Calculated properties

trigonal In4Se3S in P3m1, trigonal; PET-OMAD-S+D3(BJ) (machine-learned potential); lowest optical phonon at the zone centre (negative if imaginary): 25.13 cm⁻¹
vacancy-ordered double perovskite Cs2TeCl6, -1% equibiaxial strain in (001); r²SCAN; lowest optical phonon at the zone centre (negative if imaginary): 46.33 cm⁻¹; mean electronic relative permittivity: 3.154; long-wavelength refractive index (mean over directions): 1.776; birefringence (extraordinary less ordinary index): 0.000